{"formula": "ordered Mg0.5Zn0.5Ag3", "sg": "P4/mmm", "case": "neutral Mg(i), 32-site supercell", "xc": "r²SCAN", "DOS within ~0.4 eV of E_F [states/eV per atom]": 0.261}
{"formula": "ZrSnSe4", "sg": "P2/m", "case": "Bi(Se) (next to 2 Sn and 1 Zr), substitution level 1/16", "xc": "LDA", "DOS within ~0.4 eV of E_F [states/eV per atom]": 0.300}
{"formula": "Ti3Hf2C2N3", "sg": "R3m", "case": "Cl(N) (site 1 of 3), 16.7% Cl doping", "xc": "PBEsol", "DOS within ~0.4 eV of E_F [states/eV per atom]": 0.405}
{"formula": "CoMg2Zn2O5", "sg": "Imm2", "xc": "PBE", "remark": "doubtful", "DOS within ~0.4 eV of E_F [states/eV per atom]": 0.306, "spin polarisation of the electronic states near the Fermi level [%]": -84.97}
{"formula": "ordered Ta0.75Nb0.25S2", "sg": "C2/m", "case": "neutral V(S) (site 1 of 4), 24-site supercell", "xc": "PBE+D3(BJ)", "DOS within ~0.4 eV of E_F [states/eV per atom]": 0.458}
{"formula": "ordered Sn0.125Si0.375Ge0.5", "sg": "P3m1", "xc": "AM05", "DOS within ~0.4 eV of E_F [states/eV per atom]": 0.064}
{"formula": "GeSi4C", "sg": "Imm2", "case": "neutral Si(Ge), 30-site supercell", "xc": "PBEsol", "DOS within ~0.4 eV of E_F [states/eV per atom]": 0.094}
{"formula": "Hf3ZrN4", "sg": "Pmmm", "xc": "PBEsol", "DOS within ~0.4 eV of E_F [states/eV per atom]": 0.296, "isotropic shear modulus μ (Hill approximation) [GPa]": 172.7, "E_VRH [GPa]": 431.3, "VRH Poisson's ratio": 0.249}
{"formula": "AlB2-type yttrium diboride", "case": "neutral H(i), 24-site supercell", "xc": "r²SCAN", "DOS within ~0.4 eV of E_F [states/eV per atom]": 0.260}
{"formula": "LiAg3", "sg": "P63/mmc", "xc": "AM05", "DOS within ~0.4 eV of E_F [states/eV per atom]": 0.298}
{"formula": "MoAlB MAB phase", "sg": "Cmcm", "xc": "LDA", "DOS within ~0.4 eV of E_F [states/eV per atom]": 0.222}
{"formula": "PdCoNi5AgIn4", "sg": "Pmm2", "xc": "r²SCAN", "DOS within ~0.4 eV of E_F [states/eV per atom]": 0.656, "spin polarisation of the electronic states near the Fermi level [%]": -22.14, "highest spin moment of any atom [Bohr magnetons]": 1.805}
{"formula": "HfZr", "sg": "P-6m2", "case": "neutral Hf vacancy, 36-atom cell", "xc": "PBE", "DOS within ~0.4 eV of E_F [states/eV per atom]": 1.052}
{"formula": "rock salt zirconium(III) nitride", "sg": "Fm-3m", "case": "neutral B(i), 32-site supercell", "xc": "r²SCAN", "DOS within ~0.4 eV of E_F [states/eV per atom]": 0.279}
{"formula": "MoNbS4", "sg": "P-6m2", "case": "neutral Nb vacancy, under -1.2% of biaxial strain in the (0001) plane, 24-atom cell", "xc": "PBE", "DOS within ~0.4 eV of E_F [states/eV per atom]": 0.266}
{"formula": "Ru3Sb", "sg": "Pm-3m", "case": "neutral Sb(Ru), 32-site supercell", "xc": "PBEsol", "DOS within ~0.4 eV of E_F [states/eV per atom]": 1.351}